Calculations on LaNi2Zn5 (Immm) with r²SCAN yield a volume-specific absorption cross-section σ_abs/V of a small sphere in H₂O (400–700 nm) of 19 μm²/μm³ and a volume-specific absorption cross-section σ_abs/V of a small sphere in H₂O (700–1350 nm) of 3.3 μm²/μm³.